Computed values

Al on Ga's site near the interface of amorphous Al2O3 on β-Ga2O3(-201), β-Ga₂O₃, d = 2.3 Å from interface 1; HISS (remark: one site in one model; shallow levels aren't counted); stable charge across the gap of β-Ga2O3: 0.00 e